compound & space group & method & average electron effective mass [m₀] \\
\hline
TlF & F-43m & r2SCAN & 0.53 \\
rhombohedral LiCuTa2O6 & R3 & PBEsol & 0.83 \\